We ran DFT (r2SCAN) on an O atom (bonded to 4 In at 2.11 to 2.24 Å) in amorphous multicomponent oxide with In, Ga and Zn cations in a mole ratio of 10:1:1 (non-defective cell, melt-quench realization 2) (remark: such values missed their lab check; a learned potential made the glass) and found that its ¹⁷O QCC (C_Q) is 1.56 MHz and its quadrupolar asymmetry parameter ηQ is 0.50.